DFT results

We ran rev-vdW-DF2//r²SCAN+rVV10 on RuO4 adsorbed on bare Cu(100) surface (lateral cell area: 1.01 nm²) (remark: this method missed its lab check on desorption) and found that its molecular adsorption energy (negative if bound) is -2.63 eV. We ran optB88-vdW//r²SCAN+rVV10 on Mo(CO)6 adsorbed on a full inhibitor layer of butyltrihydroxysilane (bound by Si(nBu)(OH)3 → SiC4H11O3* + ½ H2; 5.6 per nm²), less one molecule per cell, on clean (100) surface of TiN (lateral cell area: 1.78 nm²) (remark: not checked against measurements; its electronic state is in doubt) and found that its molecular adsorption energy (negative if bound) is -0.80 eV. We ran r²SCAN+rVV10 on H2 adsorbed on a full inhibitor layer of trimethoxy(phenyl)silane (bound by SiPh(OMe)3 → SiC9H13O3* + ½ H2; 1.3 per nm²) on bare W(110) (1.48 nm² cell) (remark: this method missed its lab check on layers' densities and losses; some of the layer's molecules broke further as it was packed) and found that its molecular adsorption energy (negative if bound) is -0.10 eV. We ran r²SCAN+rVV10 on bis(tert-butylimido)bis(dimethylamido)molybdenum adsorbed on a full inhibitor layer of acetic acid (bound by AcOH + OH* → C2H3O2* + H2O; 5.4 per nm²) on a-Al2O3 with an OH site density of 7.2 sites/nm² (lateral cell area: 1.11 nm²) (remark: not checked against measurements; crowded by its periodic images; one patch of a glass that a learned potential made; the reference layer relaxed to a lower form; the slab has a lower form) and found that its molecular adsorption energy (negative if bound) is -0.85 eV. When MoO2Cl2 adsorbed on a full inhibitor layer of phenylphosphonic acid (bound by PhPO3H2 + OH* → PC6H6O3* + H2O; 3.4 per nm²), less one molecule per cell, on a-SiO2 with an OH site density of 4.1 sites/nm² (lateral cell area: 1.45 nm²) is calculated with r²SCAN+rVV10 (remark: not checked against measurements; one patch of a glass that a learned potential made; the slab has a lower form), the molecular adsorption energy (negative if bound) is -1.38 eV. We ran r²SCAN+rVV10 on HfCl4 adsorbed on a full inhibitor layer of benzenethiol (bound by PhSH → C6H5S* + ½ H2; 1.9 per nm²) on bare Ru(0001) surface (lateral cell area: 1.57 nm²) (remark: not checked against measurements) and found that its molecular adsorption energy (negative if bound) is -0.89 eV. We ran HSE06-D3(BJ)//r²SCAN+rVV10 on trimethylindium adsorbed on a full inhibitor layer of aniline (bound by aniline + OH* → C6H6N* + H2O; 4.2 per nm²) on a-HfO2 with an OH site density of 6.7 sites/nm² (lateral cell area: 1.19 nm²) (remark: not checked against measurements; one patch of a glass that a learned potential made) and found that its molecular adsorption energy (negative if bound) is -0.68 eV.